DFT results

formula	symmetry	system	functional	remark	result
In-Ga-Zn oxide (amorphous, 5:1:6 metal atomic ratio)	-	O atom (bonded to 1 In and 3 Zn at 1.94 to 2.14 Å), defect-free, quenched sample 6	DFT (r2SCAN)	such values missed their lab check; a learned potential made the glass; the sign means little, as η is near 1	quadrupole coupling C_Q of ¹⁷O 1.27 MHz; field-gradient asymmetry η 0.96
TaSi2 (tantalum disilicide)	P6222	unsupported Ø 0.47 nm nanowire with [0001] axial orientation, made, 8 atoms per repeat, as Ta3Si5, 300 K, current along the wire	RPBE on rescaled r2SCAN geometries	not checked against measurements; very sensitive to the Fermi level	ballistic conductance (Fermi level shifted by -0.2 eV) 2.92 G₀; ballistic conductance (Fermi level shifted by -0.1 eV) 2.91 G₀; ballistic conductance (Fermi level shifted by +0.1 eV) 1.05 G₀; ballistic conductance (Fermi level shifted by +0.2 eV) 0.986 G₀
MoO2I adsorbed on the (110) facet of tetragonal-phase MoSi2 terminated by molybdenum and silicon	-	-	RPBE//rev-vdW-DF2	the same calculation in rev-vdW-DF2 missed its lab check on binding energies	harmonic free energy of adsorption at 10 Pa (200 °C) -1.83 eV; harmonic free energy of adsorption at 10 Pa (300 °C) -1.53 eV; harmonic free energy of adsorption at 10 Pa (400 °C) -1.23 eV
In-Ga-Zn oxide (amorphous, 2:3:1 metal atomic ratio)	-	In atom (bonded to 5 O; to 6 O without the defect; 2.55 Å from the defect) at an O vacancy holding two H (charge +2; as one H on metal and a hydroxyl; the missing O was bonded to 2 In and 1 Ga; nearest metals Ga at 1.8 Å, In at 2.1 Å, In at 2.5 Å, Ga at 2.9 Å and Zn at 3.1 Å)	LAK on r2SCAN geometries	such values missed their lab check, which had only other elements; a learned potential made the glass	quadrupole coupling C_Q of ¹¹⁵In 251 MHz
step CH3CH(CH3)OH* → CH3C(CH3)OH* + H* on hfac-precovered Ru(0001) (1.3 hfac/nm²)	-	1.59 nm² cell, hfac: hexafluoroacetylacetonate	rev-vdW-DF2	this method missed its lab check on clean surfaces' barriers; any barrier to entering the layer is left out	energy of the transition state relative to the gas-phase reactant -0.48 eV
Ag at the coincidence interface of Ru(0001) with Ti(0001)	-	one solute atom per 1.01 nm², matched at 16:13 surface cells, rotated by 13.9°, Ti strained by 2.2% and 2.2%	RPBE	not checked against measurements; an idealized interface, with no sites tried inside the Ti; a lower structure may exist	segregation energy from a substitutional site in bulk Ru (negative if bound) (most stable site) -0.75 eV
MoC (molybdenum monocarbide)	P-6m2	vacancy-mediated Na diffusion, on Mo's site, paired with a vacancy of Mo	optB86b-vdW on r2SCAN geometries	not checked against measurements; the host rearranges differently round the pair and the lone vacancy	solute-vacancy binding energy (positive if they attract) 1.10 eV
gas-phase reaction SnClF3 + HF → SnF4 + HCl	-	-	ωB97X-D3(BJ)	-	Sn-Cl distance (reacting bond in the first reactant) 2.25 Å; Sn-Cl Mayer bond order (reacting bond in the first reactant) 1.09; Hirshfeld charge on the Sn in the first reactant 0.86 e; H-F distance (reacting bond in the second reactant) 0.93 Å; H-F Mayer bond order (reacting bond in the second reactant) 0.97
alpha-Al2O3	R-3c	Zn on Al's site next to Zr on Al's site, charge -1, spin 1/2, about C1 symmetry, nucleus: Zr with 6 O at 1.96 to 2.23 Å, part of the defect and with the most spin	DD-PBE0 on HSE06 geometries	not checked against measurements	quadrupole coupling eQVzz/h of ⁹¹Zr -40.3 MHz
solid C8H18Cl2N2Sb2 (SMILES CC(C)(C)[N]1[Sb]2([Cl])=[Sb]1([Cl])[N]2C(C)(C)C)	-	molecular crystal, space group P21/c, 12 formula units per primitive cell	r2SCAN-D4//rev-vdW-DF2	the same calculation in rev-vdW-DF2 missed its lab check on differences between like compounds; the crystal's bond lengths may be wrong, to judge by measurements; the molecule's bonding changes as it leaves the crystal; the crystal's structure is less sure, from a coarse mesh	static sublimation energy (no vibrations) 97.0 kJ/mol; sublimation enthalpy at 298 K (estimated as the static energy minus 2RT) 92.0 kJ/mol; D4 dispersion part of the static sublimation energy 68.5 kJ/mol
zinc-blende ZnSe	-	Zn vacancy (VZn), net spin 1 μB at charge +1 and 0 μB at charge 0	DFT (r2SCAN)	the same atoms are lower as another defect; the spin is unsure; one charge would lose its carrier to a band; depends on the cell's size; such values missed their lab check	emission width at 0 K (electron capture at charge +1) 0.12 eV
gas-phase oxidative-addition pathway from RhCl(PF3) + GeH4 to RhH(GeH3)Cl(PF3)	-	-	ωB97M-V//ωB97X-D3(BJ)	this method missed its lab check on activation energies; a lower saddle may exist	transition-state enthalpy at 298 K (relative to the separated reactants, triplet path, step 2 of 2) 62.2 kJ/mol
V2AlC	P63/mmc	N trapped at a vacancy of V, N next to 3 Al and 2 V, including the vacancy's formation, N taken from N2 gas, removed V referred to the pure element	DFT (r2SCAN)	not checked against measurements	solution energy (without zero-point energy) 2.86 eV; solution energy (with zero-point energy) 2.89 eV
(101) surface of α-cristobalite SiO2 with a single-silanol density of 4.9 nm⁻²	-	C atom (bonded to 3 C and Sc; one of 2 alike) of intact adsorbed Sc(MeCp)3, coverage 0.61 per nm²	r2SCAN on r2SCAN+rVV10 geometries	partly dissociated, with a bond stretched by over 18%	Bader charge of C (ground state) -0.18 e; Bader charge of C (with the core hole, counting its charge) -1.25 e; adsorbate's gain of Bader electrons with the core hole (which overstates the charge transfer) 0.07; range of the initial-state C 1s shifts over the like atoms (highest less lowest) 0.09 eV
aqueous [Y(SO4)2(H2O)6]⁻	-	square antiprismatic, singlet, ligand bound by 2 sulfuryl O; ligand, in any protonation state: sulfate	B3LYP-D4/C-PCM with 12 explicit outer waters	-	mean bond length from Y to the ligand's sulfuryl O 2.296 Å; mean bond length from Y to water 2.435 Å; number of hydrogen bonds donated to the outer waters 7; number of hydrogen bonds accepted from the outer waters 12
rutile germanium dioxide	-	substitutional Cr impurity at the Ge site (CrGe), charge -1, spin 3/2, about D2h symmetry, nucleus: O with 3 Ge at 1.87 to 1.92 Å, 3.94 Å from the atom with the most spin, mean of 8 alike	hybrid DFT (HSE06)	-	principal ¹⁷O hyperfine value (smallest in size) -0.16 MHz; principal ¹⁷O hyperfine value (middle in size) -0.18 MHz; principal ¹⁷O hyperfine value (largest in size) -0.78 MHz; core-polarization part of the isotropic ¹⁷O hyperfine coupling 0.03 MHz
BN (boron nitride)	P63mc	wurtzite structure, in tension along [2-1-10], other stresses relaxed	DFT (r2SCAN)	-	strain energy (at 1% tensile strain) 1.7 meV/atom; strain energy (at 2.5% tensile strain) 10.3 meV/atom; strain energy (at 5% tensile strain) 38.9 meV/atom; strain energy (at 7.5% tensile strain) 82.7 meV/atom; strain energy (at 10% tensile strain) 138.7 meV/atom; strain energy (at 12.5% tensile strain) 204.3 meV/atom
initially bare amorphous HfO2 surface with O replaced by 2 F (10.0 per nm²)	-	recoil ejection of HfF from the surface, kick along the outward normal to the group HfF as a whole with ligands that it shared with its neighbours, which has 3 Hf-O, 2 Hf-F and 1 F-Hf bonds to the surface and whose Hf lies 3.39 Å below the highest atom, 1.19 nm² cell at 0 K, one trajectory after a recoil of 18.36 eV	r2SCAN molecular dynamics	may be off, as the trajectory didn't conserve energy well; a learned potential made the glass	gain in potential energy (at 330.32 fs) 12.07 eV; gain in potential energy (at 363.22 fs) 12.25 eV
bixbyite indium oxide	Ia-3	substitutional Pd impurity at the In site (PdIn), charge 0, spin 1/2, on the In site with 6 O at a mean 2.18 Å, about Ci symmetry, nucleus: In with 6 O at 2.13 to 2.23 Å, 3.32 Å from the atom with the most spin, mean of 2 alike	hybrid DFT (HSE06)	rough, as it's sensitive to the k-mesh; the isotropic part lacks core polarization	principal ¹¹⁵In hyperfine value (smallest in size) -9.70 MHz; principal ¹¹⁵In hyperfine value (middle in size) -10.3 MHz; principal ¹¹⁵In hyperfine value (largest in size) -10.4 MHz
In-Ga-Zn oxide (amorphous, 1:2:1 metal atomic ratio)	-	O atom (bonded to 2 In, 1 Ga and 1 Zn; 3.71 Å from the defect) at an O vacancy holding one H (charge -1; as H on metal; the missing O was bonded to 1 In, 1 Ga and 1 Zn; nearest metals Zn at 1.7 Å, Ga at 1.9 Å, In at 2.6 Å, Ga at 3.0 Å and Ga at 3.4 Å)	DFT (r2SCAN)	such values missed their lab check; a learned potential made the glass; it may ionize in a larger cell; metals trap two of the electrons, and in HSE06 such forms are almost never as stable as charge +1	quadrupole coupling C_Q of ¹⁷O 3.92 MHz; field-gradient asymmetry η 0.36
cubic Y2O3	Ia-3	Ge on Y's site next to Hf on Y's site, in its lowest form at each charge	DD-r2SCAN	not checked against measurements	lowest principal value of the elastic dipole (positive if it expands the crystal) (charge 0) -9.2 eV; middle principal value of the elastic dipole (positive if it expands the crystal) (charge 0) -2.3 eV; highest principal value of the elastic dipole (positive if it expands the crystal) (charge 0) -0.5 eV
bare Al(111)	-	reaction AlMe2* → AlMe* + Me* (further dissociation; following AlMe3 → AlMe2* + Me*; the grafted Al is bonded to two Al of the surface), 1.10 nm² cell	RPBE//r2SCAN+rVV10	not checked against measurements	activation barrier 0.37 eV; reverse barrier 0.16 eV
reaction Co(acac)3* → Co(acac)2* + acac* on Si-terminated CoSi2(111) precovered with 5.4 Cl per nm²	-	1.49 nm² cell, acac: acetylacetonate	r2SCAN+rVV10//rev-vdW-DF2	the same calculation in rev-vdW-DF2 missed its lab check on clean surfaces' barriers; the barrier may be far too high, as the path may not begin at the reactant's lowest pose; a lower path may have been missed; DFT didn't follow the whole path	activation barrier from the adsorbed reactant 0.96 eV; energy of the transition state relative to the gas-phase reactant -0.11 eV
isolated slab with 6 metal-atom layers built from bulk ferroelectric Pca21 ZrO2 in the (111) orientation	-	polar axis c, with 1 × (OH⁻ added on the positive face and H⁺ added on the negative face), doped with 1 Si for Zr per 46 Å² cell, dopants in the outermost cation layer at the polarization's positive face	r2SCAN+rVV10	not checked against measurements; sensitive to the arrangement of H	change on doping in the vacuum-level step (polarization's positive face minus polarization's negative face) 0.29 eV